PBEsol predicts that tetragonal Zr3CN2 (I4/mmm) has a density of states within about 0.4 eV of the Fermi level of 0.260 states/eV per atom.
PBEsol predicts that rhombohedral Fe2Co (R32) has a density of states within about 0.4 eV of the Fermi level of 1.547 states/eV per atom.